r²SCAN, against HSE06's band edges gives a Li interstitial defect in ilmenite-type zinc metatitanate (#148) a donor transition level below the conduction band minimum of 0.70 eV and an ionisation energy of the defect's deepest level with respect to the closer band edge of 0.70 eV.
DFT-r2SCAN gives Y at infinite dilution in Zr₃InN (#63) an E_sol(Y) of -0.12 eV, an enthalpy of solution of Y at saturation of 0.48 eV and an Y-induced volume change per dopant atom of 5.4 Å³.